Calculations on TiCuAgF$_{8}$ (space group P3m1) with r2SCAN (remark: doubtful: the cell and its end members may not have kept one structure) yield an excess enthalpy over a mechanical mixture of P$\bar{3}$m1 TiAg$_{2}$F$_{8}$ and P$\bar{3}$m1 TiCu$_{2}$F$_{8}$ of 14.14 meV per atom.